Q: What does B3LYP-D4/C-PCM with no outer waters give for [WO2F(OH)3]³⁻ dissolved in water (spin doublet, distorted octahedral coordination)?
A: The W–F bond length is 2.135 angstrom, the shortest W–oxo bond length is 1.794 angstrom, the longest W=O_oxo separation is 1.852 angstrom, the length of the shortest W–OH bond is 2.082 angstrom and the longest W–OH bond is 2.172 angstrom.